Compound, Symmetry, Method, Particle elongation (Gibbs–Wulff construction), Flatness of the equilibrium crystal shape, Area fraction of the dominant facet family in the Wulff shape [%], Average surface energy γ_avg of the Wulff particle [J m-2], 5 nm particle formation energy [eV atom⁻¹], Equilibrium morphology sphericity
Y4BBr5, C2/m, r²SCAN+rVV10, 2.29, 1.305, 44, 0.37, -1.554, 0.79